DFT results

Task: estimate the r2SCAN result for a BaBr$_2$HgO$_2$Pb(010) slab in Cm (4.1 Å thick film).
Answer: ionization energy 6.17 eV

Task: estimate the HSE06 result for a Cl$_2$Cs$_2$I$_2$Sn(100) slab in I4/mmm (11.1 Å thick film).
Answer: ionization energy 5.45 eV

Task: estimate the PBEsol+D3(BJ) result for a Cl$_3$K(001) slab in P$\bar{1}$ (22.8 Å thick film).
Answer: ionization energy 7.01 eV

Task: estimate the N12-SX result for a Cs$_2$F$_4$H$_2$Si(010) slab in C2/m (11.8 Å thick film).
Answer: ionization energy 6.59 eV

Task: estimate the BEEF-vdW result for a Br$_5$Na$_3$Rb$_2$(010) slab in C2/m (8.9 Å thick film).
Answer: ionization energy 5.81 eV

Task: estimate the HSE06 result for a PtTe(101) slab in P4$_2$/mmc (10.2 Å thick film).
Answer: ionization energy 5.31 eV

Task: estimate the HSE06+D3 result for a freestanding sheet of B$_2$O$_9$S$_2$ in C2 (number of layers: 2).
Answer: ionization energy 10.97 eV

Q: What does HISS give for the (11-20) surface of CsRbCd2P2 in P-3m1 (11.0 Å film)?
A: The ionization energy is 4.05 eV.

Q: What does r2SCAN give for a neutral sulfur monovacancy (V$_{S}$) (site 2 of 4) in a sheet of Hf$_3$PtS$_8$ (36-atom supercell)?
A: The ionization energy is 6.02 eV.

Task: estimate the PBEsol result for the (010) surface of Bi2AsS2 in C2/m (8.1 Å film).
Answer: ionization energy 4.98 eV

Q: What does optB88-vdW give for a (010) film of OsTe2 (about 13 Å thick)?
A: The ionization energy is 4.86 eV.

Q: What does LDA give for a (110) surface slab of AsGa$_2$P (~10 Å thick, outermost As replaced by N) (remark: doubtful: the cells may differ in a second way, such as a distortion that only some of them made, so their differences needn't come from the stated change)?
A: The ionization energy is 4.89 eV.

Q: What does r2SCAN give for a NiAs-type BaO(11$\bar{2}$0) slab in P6$_3$/mmc (3.7 Å thick film)?
A: The ionization energy is 2.05 eV.
Experimentally, BaO (Fm-3m) has an ionisation energy of 5 eV (photoemission threshold).

Q: What does HSE06 give for an InN$_3$Sc$_2$(010) slab in C2/c (14.4 Å thick film)?
A: The ionization energy is 4.64 eV.

Q: What does PBEsol+D3 give for a CdMg$_2$Se$_5$Zn$_2$(100) slab in I$\bar{4}$m2 (4.1 Å thick film)?
A: The ionization energy is 5.84 eV.

Q: What does TASK give for the (10-10) surface of Mg3N2 in P63/mmc (12.0 Å film)?
A: The ionization energy is 2.79 eV.

Q: What does optPBE-vdW give for a CdSe$_2$Zn(100) slab in Pmn2$_1$ (6.2 Å thick film)?
A: The ionization energy is 6.05 eV.

Q: What does r2SCAN give for a SeSr$_6$Te$_5$(010) slab in C2/m (6.9 Å thick film)?
A: The ionization energy is 4.05 eV.

Q: What does LDA give for a freestanding sheet of Mo$_2$S$_3$Te in C2/m (number of layers: 3) (remark: doubtful)?
A: The ionization energy is 4.66 eV.

Q: What does EV93 give for the (100) surface of ZrTiO4 in P-421m (4.7 Å film)?
A: The ionization energy is 7.23 eV.

Task: estimate the PBEsol result for a Cd$_2$S$_2$Se$_3$Zn$_3$(100) slab in Imm2 (4.0 Å thick film).
Answer: ionization energy 5.64 eV

Q: What does HSE06@PBE give for a freestanding sheet of Al$_6$SeTe$_5$ (remark: doubtful)?
A: The ionization energy is 5.44 eV.

Q: What does N12 give for a CdHgMg$_2$Se$_4$(11$\bar{2}$0) slab in P3m1 (6.4 Å thick film)?
A: The ionization energy is 5.53 eV.

Task: estimate the HSE06 result for a Gd2S3-type O$_3$Sc$_2$(100) slab in Pnma (8.4 Å thick film).
Answer: ionization energy 7.41 eV